Computed values

When hexagonal CsPtSb in P-6m2, no. 187 is calculated with r²SCAN, the E_form is -0.4 eV/atom.
We ran r²SCAN on orthorhombic YTiS₃ in Cmcm, no. 63 and found that its theoretical smallest direct band-gap energy E_g,dir is 0.50 eV.
When tetragonal AuIn₅Bi in I4mm, no. 107 is calculated with r²SCAN, the mass density is 8.53 g/cm³, the decomposition energy ΔE_d (compound minus competing phases) is 66 meV atom⁻¹, the cohesive energy per atom is 2.62 eV/atom and the electronic DOS g(E_F) is 0.45 per eV per atom.
We ran r²SCAN on tetragonal LaSmSb in I4/mmm, no. 139 and found that its average volume per atom is 31 Å3/atom.
When orthorhombic Pt₆Al₃Si in Pmn2₁, no. 31 (treated as non-magnetic) is calculated with GGA-PBE, the average volume per atom is 15 Å3/atom.
When CeB4C2 in I4/mmm is calculated with GGA-PBE, the E_form is -0.2 eV/atom.
We ran r²SCAN on rhombohedral MnHfF₆ in R-3, no. 148 and found that its average volume per atom is 16 Å3/atom.
We ran GGA-PBEsol on rhombohedral VFeCoBe in R-3m, no. 166 and found that its E_form is -0.3 eV/atom.
When orthorhombic Cs₂MnTe₂ in Ibam, no. 72 is calculated with r2SCAN+rVV10, the E_form is -1.1 eV/atom.
We ran r²SCAN on Sr2(BH4)3F in Cmcm and found that its E_form is -0.7 eV/atom.
When tetragonal LiZn₂AlS₄ in I-42m, no. 121 is calculated with r²SCAN, the E_form is -1.2 eV/atom.
We ran HSE on monoclinic GaSi₃P in Cc, no. 9 and found that its theoretical smallest direct band-gap energy E_g,dir is 1.83 eV.
When HfFe2P2 in Pnma is calculated with r²SCAN, the mass density is 9.41 g/cm³ and the cohesive energy per atom is 5.24 eV/atom.
When tetragonal Re₄Os₃Ir₃Al₁₀ in P4mm, no. 99 is calculated with r²SCAN, the net magnetization is 0.0 μB per atom.
We ran GGA-PBE on orthorhombic BaMg₂Ag in Cmcm, no. 63 and found that its net magnetization is 0.0 μB per atom.
We ran r²SCAN on rhombohedral Ba₂CuNbO₆ in R-3m, no. 166 and found that its theoretical E_gap is 0.7 eV.